Calculated properties

Task: estimate the SOGGA result for Co₂Pt₅Ni₃(1 0 0) surface [#12] (film thickness 16.3 Å) (remark: doubtful: it includes the strain energy of another functional's geometry).
Answer: surface energy 2.75 J/m²